Computed values

An O vacancy in bixbyite In2O3 (q = 0) was studied in DFT-r2SCAN (remark: such values missed their lab check, which had only other elements; this charge is never the stable one in HSE06), where its In 3d initial-state CLS (binding-energy scale, perfect-crystal reference) of one atom at a distance of 2.1 Å from the defect centre equals 0.40 eV, its In 3d initial-state CLS (binding-energy scale, perfect-crystal reference) of one atom at a distance of 2.2 Å from the defect centre equals 0.41 eV and its In 3d ΔBE (initial state, defective minus perfect crystal, 2-atom average at 2.3 Å from the defect center) equals 0.34 eV. Within DFT-r2SCAN, a pair made of Al substituting for Ga and F substituting for O in InGaZnO4 (P2/m, #10) (Ga/Zn row ordering, q = +1, O site with d(Ga–O) = 1.94 Å (×1) and d(In–O) = 2.21–2.23 Å (×3)) (remark: such values missed their lab check, which had only other elements) is found to have an In 3d ΔBE (initial state, defective minus perfect crystal, 3-atom average at 3.1 Å from the defect center) of 0.55 eV, a Ga 2p initial-state CLS (binding-energy scale, perfect-crystal reference) of one atom at a distance of 3.4 Å from the defect centre of 0.27 eV, a Ga 2p initial-state CLS (binding-energy scale, perfect-crystal reference) of one atom at a distance of 3.8 Å from the defect centre of 0.39 eV and a Zn 2p ΔBE (initial state, defective minus perfect crystal, 2-atom average at 3.9 Å from the defect center) of 0.38 eV.